DFT results

* TiIrGe in F$\bar{4}$3m, (111) face: DFT-r2SCAN surface formation energy 1.53 J/m2
* CsLaRh4Si4 in P4/mmm, (001) surface: DFT-r2SCAN surface formation energy 0.34 J/m2